{"formula": "a-HfO2 surface covered with fluorine at 6.7 atoms/nm²", "case": "reaction F* + HfCp(NMe2)3 → NMe2* + Hf(C5H5)F(NMe2)2 (HfCp(NMe2)3 = (cyclopentadienyl)tris(dimethylamido)hafnium), 1.19 nm² cell, gas at 10 Pa", "xc": "transition-state theory on HSE06-D3(BJ)//r2SCAN+rVV10", "remark": "r2SCAN+rVV10 missed its lab check on sticking probabilities; one patch of a glass that a learned potential made; the saddle may be that of another motion; the slab has a lower form", "log10 of the net turnover frequency in s⁻¹ at 150 °C, neglecting competing reactions": -1.3, "log10 of the net turnover frequency in s⁻¹ at 250 °C, neglecting competing reactions": 3.2, "log10 of the net turnover frequency in s⁻¹ at 350 °C, neglecting competing reactions": 4.0, "log10 of the net turnover frequency in s⁻¹ at 450 °C, neglecting competing reactions": 3.8}
{"formula": "clean Cu(111)", "case": "reaction HfCp(NMe2)3 → Hf(C5H5)(NMe2)2* + NMe2* (HfCp(NMe2)3 = (cyclopentadienyl)tris(dimethylamido)hafnium) at a full inhibitor layer of isopropanol (bound by iPrOH → C3H7O* + ½ H2; 3.4 per nm²), less one molecule per cell,, 1.48 nm² cell, gas at 10 Pa", "xc": "transition-state theory on optB88-vdW//r2SCAN+rVV10", "remark": "not checked against measurements; a lower path may exist; the inhibitors move aside, over an unknown barrier; the product can fall back, so it assumes a further step that takes 1 s; with estimated vibrations", "log10 of the net turnover frequency in s⁻¹ at 150 °C, neglecting competing reactions": -28.2, "log10 of the net turnover frequency in s⁻¹ at 250 °C, neglecting competing reactions": -26.1, "log10 of the net turnover frequency in s⁻¹ at 350 °C, neglecting competing reactions": -24.6}
{"formula": "a-SiO2 with an OH site density of 4.1 sites/nm²", "case": "reaction O-[C3H9Si]* + Ir(MeCp)(chd) → O-Ir(chd)* + [C3H9Si]MeCp (Ir(MeCp)(chd) = (1,3-cyclohexadiene)(methylcyclopentadienyl)iridium) at a full inhibitor layer of (dimethylamino)trimethylsilane (bound by SiMe3(NMe2) + H* → SiC3H9* + C2H7N; 2.8 per nm²), less one molecule per cell,, 1.45 nm² cell, gas at 10 Pa", "xc": "transition-state theory on optB88-vdW//r2SCAN+rVV10", "remark": "not checked against measurements; from a constrained structure, not a true saddle; one patch of a glass that a learned potential made; the final products' energy is unknown; the slab has a lower form; with estimated vibrations", "log10 of the net turnover frequency in s⁻¹ at 150 °C, neglecting competing reactions": -31.5, "log10 of the net turnover frequency in s⁻¹ at 250 °C, neglecting competing reactions": -25.9, "log10 of the net turnover frequency in s⁻¹ at 350 °C, neglecting competing reactions": -22.0}
{"formula": "clean (100) surface of TiN", "case": "reaction LaCp3 → La(C5H5)2* + C5H5* (LaCp3 = tris(cyclopentadienyl)lanthanum) at a full inhibitor layer of butanethiol (bound by BuSH → C4H9S* + ½ H2; 5.6 per nm²), 1.78 nm² cell, gas at 10 Pa", "xc": "transition-state theory on optB88-vdW//r2SCAN+rVV10", "remark": "not checked against measurements; a surface atom is drawn up, over an unknown barrier; from a constrained structure, not a true saddle; its electronic state is in doubt; the final products' energy is unknown; the inhibitors move aside, over an unknown barrier; the reference layer relaxed to a lower form; the top may be a constrained point on the way into the layer; with estimated vibrations", "log10 of the net turnover frequency in s⁻¹ at 150 °C, neglecting competing reactions": -95.5, "log10 of the net turnover frequency in s⁻¹ at 250 °C, neglecting competing reactions": -77.5, "log10 of the net turnover frequency in s⁻¹ at 350 °C, neglecting competing reactions": -65.2}
{"formula": "clean W(110)", "case": "reaction [C6H5N]H* + Mo(NMe2)4 → [C6H5N]Mo(NMe2)3* + HNMe2 (Mo(NMe2)4 = tetrakis(dimethylamido)molybdenum) at a full inhibitor layer of aniline (bound by aniline → C6H6N* + ½ H2; 2.7 per nm²), 1.48 nm² cell, gas at 10 Pa", "xc": "transition-state theory on optB88-vdW//r2SCAN+rVV10", "remark": "not checked against measurements; with estimated vibrations", "log10 of the net turnover frequency in s⁻¹ at 150 °C, neglecting competing reactions": -11.2, "log10 of the net turnover frequency in s⁻¹ at 250 °C, neglecting competing reactions": -10.3, "log10 of the net turnover frequency in s⁻¹ at 350 °C, neglecting competing reactions": -9.6}
{"formula": "amorphous TiO2 with an OH density of 4.1 nm⁻² and an adsorbed O-Ru(dmpd)* left by O-H* + Ru(dmpd)2 with loss of Hdmpd", "case": "reaction Ru(dmpd)* + H2 → RuH* + Hdmpd, 1.46 nm² cell, gas at 10 Pa", "xc": "transition-state theory on r2SCAN+rVV10", "remark": "not checked against measurements; one patch of a glass that a learned potential made; the precursor's own reaction is doubtful; the product can fall back, so it assumes a further step that takes 1 s; with estimated vibrations", "log10 of the net turnover frequency in s⁻¹ at 150 °C, neglecting competing reactions": -7.6, "log10 of the net turnover frequency in s⁻¹ at 250 °C, neglecting competing reactions": -8.4, "log10 of the net turnover frequency in s⁻¹ at 350 °C, neglecting competing reactions": -8.9, "log10 of the net turnover frequency in s⁻¹ at 450 °C, neglecting competing reactions": -9.3}
{"formula": "clean Ru(0001)", "case": "reaction C8H20NSi* + H2O → SiMe2(nBu)(NMe2) + OH* at a full inhibitor layer of butyl(dimethylamino)dimethylsilane (bound by SiMe2(nBu)(NMe2) → SiC8H20N* + ½ H2; 1.9 per nm²), 1.57 nm² cell, gas at 10 Pa", "xc": "transition-state theory on r2SCAN+rVV10", "remark": "this method missed its lab check on layers' densities and losses; the loss may only thin the layer", "log10 of the net turnover frequency in s⁻¹ at 150 °C, neglecting competing reactions": -3.8, "log10 of the net turnover frequency in s⁻¹ at 250 °C, neglecting competing reactions": -2.7, "log10 of the net turnover frequency in s⁻¹ at 350 °C, neglecting competing reactions": -1.9, "log10 of the net turnover frequency in s⁻¹ at 450 °C, neglecting competing reactions": -1.4}
{"formula": "a-Si3N4 slab terminated by NH2 (4.3 nm⁻²) and NH (4.3 nm⁻²)", "case": "reaction [C8H17O3P]H* + Ru(EtCp)2 → [C8H17O3P]Ru(EtCp)* + EtCpH (Ru(EtCp)2 = bis(ethylcyclopentadienyl)ruthenium) at a full inhibitor layer of octylphosphonic acid (bound by OctPO3H2 + NH2* → PC8H18O3* + NH3; 4.3 per nm²), less one molecule per cell,, 1.16 nm² cell, gas at 10 Pa", "xc": "transition-state theory on r2SCAN+rVV10", "remark": "not checked against measurements; from a constrained structure, not a true saddle; its edge-sharing tetrahedra may be unusually reactive; one patch of a glass that a learned potential made; the product can fall back, so it assumes a further step that takes 1 s; the reference layer relaxed to a lower form; the separated products may be too high; the slab has a lower form; with estimated vibrations", "log10 of the net turnover frequency in s⁻¹ at 150 °C, neglecting competing reactions": -25.4, "log10 of the net turnover frequency in s⁻¹ at 250 °C, neglecting competing reactions": -22.9, "log10 of the net turnover frequency in s⁻¹ at 350 °C, neglecting competing reactions": -18.7}